DFT results

HgZn15Si8O40 [#1] by r²SCAN → mean atomic volume 13.7 Å^3/atom